DFT (r2SCAN) predicts that La₂PdPt₄Al₃ [P4̄m2] has a N(EF) with SOC of 0.40 per eV per atom.